compound, space group, case, functional, remark, result
orthorhombic Ta3MoW4B4, Amm2, -, HSE06, doubtful: it includes the strain energy of another functional's geometry, formation energy referenced to the P4/mbm phases of TaWB and MoWB -8.727 meV atom⁻¹
orthorhombic Ga2SeS, Pmn21, "2D form, number of layers: 2", LDA, -, calculated band gap E_g 1.65 eV
monoclinic Cs2TeO2F4, C2/m, "Cl replacing O, site fraction 1/8", LDA, doubtful: it includes the strain energy of another functional's geometry, ΔE_sub 1.14 eV
Sr2YScAg2S2Se4, C2/m, -, PBEsol, -, directional harmonic mean hole mass ⟨1/m_h*⟩⁻¹ 0.365 m_e; G_H 31.38 GPa; Hill-averaged Young's modulus 79.62 GPa; frequency of the highest optical mode at Γ in the computed cell 273.6 1/cm; formation energy referenced to the Cmcm phases of SrYAgSSe2 and SrScAgSSe2 1.410 meV atom⁻¹; Poisson's ratio ν_H in the Hill approximation 0.269
Ti6CoS2, P31m, "neutral Ti vacancy (12-fold site), 27-atom cell, from the pure elements", r²SCAN, -, formation energy E_f 2.13 eV
rhombohedral Mg2Zn3S3Te2, R3m, "(11-20) surface plane, slab thickness = 6.1 Å", r²SCAN, -, electron affinity 3.07 eV
rhombohedral Sc3IrO, R-3c, "(10-10) surface plane, slab thickness = 5.3 Å", HSE06, -, E_vac − E_F 3.11 eV
tetragonal ScNbSi, P4/nmm, "neutral Nb monovacancy, 24-atom supercell, referenced to the pure elements", LDA, doubtful: it includes the strain energy of another functional's geometry, formation energy E_f 2.69 eV
tetragonal Ti2AlSn, P4/mmm, "neutral Al monovacancy, 32-atom host supercell", r2SCAN+rVV10, -, DOS within ~0.4 eV of E_F 0.732 states/eV per atom
trigonal La6RhCo2, P-31m, "(11-20) surface plane, slab thickness = 13.9 Å", PBEsol, -, surface energy σ 0.94 J/m2
monoclinic BiSeCl, P21/m, -, HSE06+D3(BJ), -, volume 28.5 A^3/atom
tetragonal Ba3Mg4La, P4/mmm, -, PBEsol, -, c33 29.62 GPa; c44 21.78 GPa; Poisson's ratio ν_H in the Hill approximation 0.240; polycrystalline longitudinal sound velocity 3.267 km s⁻¹; v_t (polycrystal) 1.911 km s⁻¹; Debye temperature from elastic constants 190.2 K
HfPtS2Se2, P-3m1, "Sb substituting for Se, 1 in 8", rev-vdW-DF2, "doubtful: the moment doesn't fit the electron count, so bands are partly filled on this k-mesh", net spin magnetization integrated over the cell 0.881 μB; maximum spin magnetic moment on a single atom 0.229 μB
tetragonal Hf2VC3, I4/mmm, "(110) surface plane, slab thickness = 9.0 Å", LDA, -, E_vac − E_F 4.08 eV
Hf8Al2C3N3, P-3m1, "O substituting for N (site 2 of 2), 1 in 9", TM, doubtful: it includes the strain energy of another functional's geometry, ΔE_sub -0.79 eV
monoclinic Tl4ZrTe4, C2/m, "neutral Te monovacancy (next to 4 Tl and 2 Zr), 27-atom host supercell", M06-SX, -, calculated widest gap in the density of states around E_F 0.925 eV
rhombohedral Na3LuCl6, R-3, "(10-10) surface plane, slab thickness = 8.1 Å", HSE06, -, ionization potential 7.89 eV
tetragonal KLi2SbSe4, I-42m, "Br replacing Se, site fraction 1/16", PBEsol, -, net spin magnetization integrated over the cell 0.924 μB; maximum spin magnetic moment on a single atom 0.148 μB
FeCo4Ni3, R3m, "(11-20) surface, 4.9 Å film", GAM, -, E_vac − E_F 4.16 eV
rhombohedral SnSb2Te4, R-3m, "Ti replacing Sb, site fraction 1/8", r2SCAN+rVV10, doubtful, ΔE_sub -1.46 eV
hexagonal Ta2Fe3Ga, P63/mmc, "(10-10) surface plane, slab thickness = 12.5 Å", PBEsol, -, DOS within ~0.2 eV of E_F 1.030 states/eV per atom; spin polarization near the Fermi level -1.98 %; maximum spin magnetic moment on a single atom 2.281 μB
monoclinic Ca5MgS6, C2/m, "(010) surface plane, slab thickness = 5.9 Å", TASK, -, electron affinity 0.82 eV
rhombohedral BaPdZn2, R3m, "(11-20) surface plane, slab thickness = 8.8 Å", HSE12s, -, E_vac − E_F 2.87 eV
orthorhombic Sc3CoCu2, Cmmm, -, LDA, -, DOS within ~0.2 eV of E_F 0.734 states/eV per atom; maximum spin magnetic moment on a single atom 0.000 μB